We ran PBEsol on ZnMgSi₂O₆ in R3 ((101̄0)-plane biaxial strain: +0.5%) and found that its calculated energy band gap is 4.47 eV.